According to ωB97M-V/C-PCM//B3LYP-D4, the aqueous cleavage of the Si-Si bond of SiH(SiH3)2-SiH3 (a cluster model of silicon) by water (helped by H3PO4) (3 further explicit waters, etchant at 1 mol/L, associative path) (remark: this method missed its lab check; the change with temperature is unreliable) has a log10(k_Eyring/s⁻¹) per bond at 80 °C with 1 mol/L etchant of -14.1 and a log10(k_Eyring/s⁻¹) per bond at 160 °C with 1 mol/L etchant of -11.0.

At the PBE0-D3(BJ)/SMD//B3LYP-D4 level, the aqueous cleavage of the Si-O bond of Si(OH)3-OSiH3 (a cluster model of SiO2) by H3PO4 with H3O⁺ (3 further explicit waters, etchant at 1 mol/L, its parts already together, associative path) (remark: this method missed its lab check; the change with temperature is unreliable; a lower path may exist) shows a lg(k/s⁻¹) per bond from Eyring theory at 80 °C and c(preassociated etchant) = 1 mol/L of 1.3 and a lg(k/s⁻¹) per bond from Eyring theory at 160 °C and c(preassociated etchant) = 1 mol/L of 1.5.

At the PBE0-D3(BJ)/SMD//B3LYP-D4 level, aqueous Si-N bond scission in Si(OH)₂F-NHSiH₃ (a cluster representing silicon nitride) by HF in the presence of H₃O⁺ (3 additional explicit water molecules, 1 M preassociated etchant, associative pathway) (remark: this method missed its lab check; the change with temperature is unreliable; ωB97M-V's Si-N barriers are far below those from measured etch rates) shows a lg(k/s⁻¹) per bond from Eyring theory at 80 °C and c(preassociated etchant) = 1 mol/L of 5.2.

According to r2SCAN-D4/SMD//B3LYP-D4, the aqueous cleavage of the Si-O bond of Si(OH)3-OH by acetic acid (3 additional explicit H₂O, etchant at 1 mol L⁻¹, associative reaction path) (remark: this method missed its lab check; the change with temperature is unreliable) has a log10(k_Eyring/s⁻¹) per bond at 80 °C with 1 mol/L etchant of 2.3.